1. InSb (F-43m) with Sn on 3.12% of the Sb sites (4.5×10²⁰ cm⁻³), periodic array of neutral dopants, at the undoped r2SCAN+rVV10 lattice, no spin-orbit coupling: TASK on r²SCAN geometries (remark: not checked against measurements) hole–dopant scattering potential (rms matrix element × cell volume) for states 0.48 Å⁻¹ apart and 0.25 eV from the band edge 97 eV Å³
2. the aqueous oxidation of the Si-Si bond of SiF3-SiF3 (a cluster model of silicon) by H2O2, 3 further explicit waters, etchant at 1 mol/L, multistep oxidation: PBE0-D3(BJ)/SMD//B3LYP-D4 (remark: this method missed its lab check) ΔG‡ of TS5 measured from the separated reactants (H-transfer step, 25 °C) 10.5 kJ/mol, ΔG of the fifth intermediate (adduct) vs. separated reactants at 25 °C 5.2 kJ/mol, relative Gibbs energy of adduct IM6 at 25 °C (separated reactants = 0) -9.2 kJ/mol, Gibbs energy of the seventh transition state relative to the separated reactants (2 Si-O bonds form, Si-Si breaks, O-O breaks and H transfer, 25 °C) -4.7 kJ/mol, Gibbs free energy of the product complex relative to the separated reactants at 25 °C -568.6 kJ/mol
3. rutile SnO2 [P42/mnm], W on Sn's site, charge +1, spin 1/2, about D2h symmetry: DD-PBE0 on HSE06 geometries (remark: sensitive to the k-mesh) spin population summed over all O atoms 0.18 electrons, spin population summed over all Sn atoms 0.07 electrons, spin population summed over all W atoms 0.75 electrons
4. GaN(0001) with three Cl for every four top Ga atoms, reaction Ga* + Cl* + CH3SH(g) → Ga(SCH3)* + HCl(g) at a top Ga atom (originally bonded to 3 N and 2 Cl), simulation cell with a 1.05 nm² cross-section parallel to the surface: ωB97M-V//r²SCAN+rVV10 (remark: not checked against measurements; the polar slab has an unscreened field) energy change on ligand uptake -0.11 eV
5. N vacancy near the interface of Si3N4 deposited on the polar faces of GaN, 1.8 Å from the N-face GaN (000-1) interface (interface 2) into the amorphous Si3N4, bonded to 3 Si: r2SCAN (remark: one site in one model; a metastable level in HSE06; the same calculation in HSE06 missed its lab check) 0/-1 trap level above the GaN valence band edge 1.27 eV
6. CH3CH(CH3)NCCH3 adsorbate on the Co/Si-terminated CoSi2(110) facet: r²SCAN+rVV10//rev-vdW-DF2 (remark: the same calculation in rev-vdW-DF2 missed its lab check) formation energy relative to CH4(g), NH3(g) and H2(g) 3.43 eV
7. nitrided SiO2 layer on the basal faces of 4H-SiC, O atom (bonded to 2 Si at 1.64 to 1.65 Å with an angle of 133°; 1.5 Å from the defect's centre; 0.9 Å into the amorphous SiO2 from the interface at the Si face (0001) of 4H-SiC) at an O vacancy with added H (charge -1; 1.6 Å into the amorphous SiO2 from the interface at the Si face (0001) of 4H-SiC) in a stack: HSE06 (remark: one small model of the interface; a lower structure may be missing) ground-state IAO charge of O -0.89 e
8. Sb_Zn-doped Zn2SnO4 (P4122) at 12.5% site fraction, 3.1×10²¹ Sb/cm³, neutral dopants periodically arranged on sites of symmetry 2 with 4-fold oxygen coordination, undoped lattice constants from r2SCAN, SOC omitted: LAK on r²SCAN geometries (remark: not checked against measurements; its carriers are neither clearly free nor bound) calculated band center of the Sb s-derived in-gap state above the valence band edge 1.18 eV, calculated Sb s gap-state band bottom, measured from the valence-band maximum 0.47 eV, calculated E_top − E_VBM of the Sb s in-gap band 1.60 eV, Sb s defect-level occupancy in the gap 100 %, Sb character of the Sb s-like in-gap state 31 %